Computed values

AuCuIn4 in P4/mmm, neutral vacant Cu site, 24-atom cell, from the pure elements by DFT (LDA) (remark: doubtful: it includes the strain energy of another functional's geometry) -> energy of formation 0.41 eV